gas-phase dissociation MoCpMe(CO) → MoMe(CO) + Cp
functional: r2SCAN-D4//ωB97X-D3(BJ)
remark: not checked against measurements; a ground state's spin is unsure
bond dissociation energy at 0 K: 3.81 eV